Calculated properties

At the r2SCAN level, AgGa(SeO4)2 (C2/m) shows a calculated band gap of 1.8 eV. According to r2SCAN, La3Pd5 (Cmcm) has a unscreened plasma energy of free electrons of 2.81 eV, a least unscreened plasma energy over polarisations of 2.70 eV, a lowest plasmon of 10.13 eV, a sunlight absorbed by an opaque piece of 47 %, a daylight through a 10 nm film of 28 % and a width of hyperbolic range of 0.00 eV. At the HSE06 level, Ca₆N₂Se₃ (R3̄c) shows a calculated least direct gap of 2.67 eV and a calculated band gap with spin-orbit coupling of 2.66 eV. At the r2SCAN+U level, Ra₂YbPuO₆ (Fm3̄m) shows an energy above hull of 0.0 meV/atom and a density of 9.68 g/cm³. At the r2SCAN+rVV10 level, Ca₂ScHfBi₄ (P2/m) shows a quadrupole coupling size (Hf) of 308 MHz and a highest NQR line (Hf) of 60.9 MHz. At the r2SCAN level, Fe3Ni12Ru (P4/mmm) shows a volume of 11 Å³/atom. According to r2SCAN+rVV10, Ag4CuSe4 (P1) has a formation energy of 0.0 eV/atom. According to r2SCAN+rVV10 shifted to the HSE06 gap, Tm2H2BrCl3 (P3m1) has a refractive index at 589 nm (across c) of 2.07 and a refractive index at 589 nm (along c) of 1.97.